First-principles data

With PBEsol+U, we obtain for GdCsS2 (space group R-3m, #166) a net spin moment of 1.75 Bohr magnetons per atom. Calculations on CoRu (space group Pmma, #51) with DFT (r2SCAN) yield a net spin moment of 0.78 Bohr magnetons per atom. Calculations on MnCaSbH (space group P4/nmm, #129) with DFT-PBEsol (remark: not the ground state) yield a net spin moment of 0.49 Bohr magnetons per atom. With MS0, we obtain for Al3Ni2CoRu2 (space group R3m, #160) a net spin moment of 0.37 Bohr magnetons per atom. Calculations on Ni2WCrBa2As4 (space group C222, #21) (1:1 superlattice) with DFT (r2SCAN) yield a net spin moment of 0.39 Bohr magnetons per atom. Calculations on Co2Ru3Os3Sc4 (space group R-3m, #166) (2:2 superlattice) with DFT-PBEsol yield a net spin moment of 0.07 Bohr magnetons per atom. With DFT (r2SCAN), we obtain for Ti4Fe2IrRh (space group P4/mmm) (1 + 1 superlattice) a net spin moment of 0.20 Bohr magnetons per atom. Calculations on RhFeTi2 (space group Fm-3m, #225) with DFT (r2SCAN) yield a net spin moment of 0.20 Bohr magnetons per atom. Calculations on CrTi2HfC2N2 (space group Cm) (4 + 4 superlattice) with DFT (r2SCAN) yield a net spin moment of 0.28 Bohr magnetons per atom. Calculations on CoLa (space group P63/mmc, #194) with DFT (r2SCAN) (remark: doubtful) yield a net spin moment of 0.26 Bohr magnetons per atom. Calculations on Ta3FeNi (space group Cmmm) (1 + 1 superlattice) with hybrid DFT (HSE06) yield a net spin moment of 0.40 Bohr magnetons per atom. With rVV10, we obtain for Co2FeMnSi2 (space group Pmc21, #26) (1:1 superlattice) a net spin moment of 0.88 Bohr magnetons per atom.